DFT results

PBEsol run on rhombohedral BTO (remark: doubtful) finished: maximum distance from Ti to its first-shell neighbors = 2.107 angstrom
r2SCAN run on MoTiN2 [Imm2], biaxial ε_∥ = -1.6%, (001) plane finished: maximum distance from Ti to its first-shell neighbors = 2.162 angstrom, ε_zz (z normal to the (001) plane) = 0.751 %
PBEsol run on C54-titanium disilicide, at 6 GPa finished: maximum distance from Ti to its first-shell neighbors = 2.711 angstrom, volume change = -3.595 %